formula	case	method	remark	result
monoclinic HfO2	Zr–W defect pair (Zr_Hf–W_Hf), charge +1, spin 1/2, about C1 symmetry	r²SCAN on HSE06 geometries	-	total net spin on hafnium atoms 0.04 electrons; total net spin on oxygen atoms 0.21 electrons; total net spin on tungsten atoms 0.75 electrons; total net spin on zirconium atoms 0.00 electrons
baddeleyite (ZrO2)	Mg–Hf defect pair (Mg_Zr–Hf_Zr), charge -1, spin 1/2, about C1 symmetry	PBEsol on HSE06 geometries	this charge is never the stable one	total net spin on hafnium atoms -0.01 electrons; total net spin on magnesium atoms 0.00 electrons; total net spin on oxygen atoms 1.04 electrons; total net spin on zirconium atoms -0.03 electrons
bixbyite Y2O3	vacancy–Hf defect pair (V_O–Hf_Y), charge 0, spin 1/2, on the Y site with 6 O at a mean 2.28 Å, about C1 symmetry	HSE	-	total net spin on hafnium atoms 0.06 electrons; total net spin on oxygen atoms 0.34 electrons; total net spin on yttrium atoms 0.60 electrons
alpha-quartz SiO2	S–Hf defect pair (S_O–Hf_Si), charge +3, spin 1/2, about C1 symmetry	r²SCAN on HSE06 geometries	-	total net spin on hafnium atoms 0.00 electrons; total net spin on oxygen atoms 0.29 electrons; total net spin on sulfur atoms 0.70 electrons; total net spin on silicon atoms 0.00 electrons